orthorhombic PbZnVO$_4$(OH) (Pnma) by PBEsol, harmonic => lowest optical phonon at Γ (negative if imaginary) by PBEsol -42 cm⁻¹, highest phonon at Γ without the LO shift by PBEsol 3045 cm⁻¹, lowest phonon among the waves that double the cell (negative if imaginary) by PBEsol -5 cm⁻¹, most imaginary phonon (negative, or 0 if there is none) by PBEsol -42 cm⁻¹, top of the phonon spectrum by PBEsol 3083 cm⁻¹
rhombohedral ScBr (R$\bar{3}$m) by PBEsol, harmonic => lowest optical phonon at Γ (negative if imaginary) by PBEsol 55 cm⁻¹, highest phonon at Γ without the LO shift by PBEsol 307 cm⁻¹, lowest phonon among the waves that double the cell (negative if imaginary) by PBEsol 10 cm⁻¹, most imaginary phonon (negative, or 0 if there is none) by PBEsol 0 cm⁻¹, top of the phonon spectrum by PBEsol 307 cm⁻¹, mean phonon frequency by PBEsol 147 cm⁻¹
hexagonal Zr$_5$Sb$_3$As (P6$_3$/mcm), element: Sb by PBEsol, harmonic => lowest optical phonon at Γ (negative if imaginary) by PBEsol 82 cm⁻¹, highest phonon at Γ without the LO shift by PBEsol 273 cm⁻¹, lowest phonon among the waves that double the cell (negative if imaginary) by PBEsol 56 cm⁻¹, most imaginary phonon (negative, or 0 if there is none) by PBEsol 0 cm⁻¹, top of the phonon spectrum by PBEsol 273 cm⁻¹, mean phonon frequency by PBEsol 153 cm⁻¹
tetragonal Tl$_2$MnSnTe$_4$ (I$\bar{4}$2m) by PBEsol, harmonic => lowest optical phonon at Γ (negative if imaginary) by PBEsol 26 cm⁻¹, highest phonon at Γ without the LO shift by PBEsol 195 cm⁻¹, lowest phonon among the waves that double the cell (negative if imaginary) by PBEsol 19 cm⁻¹, most imaginary phonon (negative, or 0 if there is none) by PBEsol 0 cm⁻¹, top of the phonon spectrum by PBEsol 197 cm⁻¹, mean phonon frequency by PBEsol 85 cm⁻¹